compound; space group; case; functional; Seebeck coefficient with 10²⁰ electrons per cm³ at 300 K, with scattering in proportion to the density of states [μV/K]; Seebeck coefficient with 10²⁰ holes per cm³ at 300 K, with scattering in proportion to the density of states [μV/K]
Sr4Ag2HgCd3V6O24; C2/c; temperature: 300, doping: 20; scattering in proportion to the density of states in r2SCAN with spin-orbit coupling; -248; 309
ordered Sn0.75Ge0.25; Pmn21; temperature: 300, bands: hse06, doping: 20; Boltzmann transport with scattering in proportion to the density of states (r2SCAN's bands fitted to HSE06's, with spin-orbit coupling); -38; 18
ordered HfTe0.5SeS0.5; P2/m; temperature: 300, bands: hse06, doping: 20; Boltzmann transport with scattering in proportion to the density of states (r2SCAN's bands fitted to HSE06's, with spin-orbit coupling); -28; 54
Ag2GeTe3; Cc; -; Boltzmann transport with scattering in proportion to the density of states (r2SCAN's bands fitted to HSE06's, with spin-orbit coupling); 61; 46
Ba3GeO; Pm-3m; temperature: 300, bands: hse06, doping: 20; Boltzmann transport with scattering in proportion to the density of states (r2SCAN's bands fitted to HSE06's, with spin-orbit coupling); -17; 2
HfMoTeSe3; P-3m1; temperature: 300, bands: hse06, doping: 20; Boltzmann transport with scattering in proportion to the density of states (r2SCAN's bands fitted to HSE06's, with spin-orbit coupling); -117; 67
HfMoTe2S2; P-3m1; temperature: 300, bands: hse06, doping: 20; Boltzmann transport with scattering in proportion to the density of states (r2SCAN's bands fitted to HSE06's, with spin-orbit coupling); -122; 85